DFT results

Q: What does LAK on r2SCAN geometries give for α-Ga2O3 (R-3c) with Nb/(Nb+Ga) = 6.25% (2.6×10²¹ cm⁻³) (periodic charge-neutral doping, pristine r2SCAN lattice constants, SOC not included) (remark: not checked against measurements)?
A: The band centre of the lowest spin-minority Nb d band within the conduction band, measured from the valence band maximum is 5.97 eV, the E_d,min − E_V for the lowest minority-spin Nb d level in the conduction band is 5.77 eV, the top of the lowest minority-spin Nb d level in the conduction band above the valence band edge is 6.09 eV, the occupation of the lowest minority-spin Nb d level in the conduction band is 0.0 % and the Nb contribution to the lowest Nb d level in the conduction band, minority-spin channel is 77 %.